Task: estimate the transition-state theory on rev-vdW-DF2//r²SCAN+rVV10 (no better than guessing on published processes) result for the initial uptake of tetrakis(dimethylamido)hafnium after the inhibitor butylphosphonic acid (100 Pa; a layer with a one-molecule gap in each cell wherever it stays) on TiN(111), with a full layer of O in the places of the next N, and H on one O in three versus amorphous HfO2 with 6.7 OH per nm² (precursor at 10 Pa) (remark: this method missed its lab check on sticking probabilities; first steps on ideal surfaces, not a film's selectivity; one patch of a glass that a learned potential made; the limits are for a further step that takes 1 s or no time; this approach missed its lab check on selectivity; uptake on HfO2 may be too high; uptake on oxidised TiN is rough).
Answer: lower limit of log10 of the uptake rate on oxidised TiN over that on HfO2 (150 °C) 0.0, lower limit of log10 of the uptake rate on oxidised TiN over that on HfO2 (250 °C) 0.1, lower limit of log10 of the uptake rate on oxidised TiN over that on HfO2 (350 °C) 1.2, upper limit of log10 of the uptake rate on oxidised TiN over that on HfO2 (150 °C) 2.9, upper limit of log10 of the uptake rate on oxidised TiN over that on HfO2 (250 °C) 4.3 and upper limit of log10 of the uptake rate on oxidised TiN over that on HfO2 (350 °C) 5.3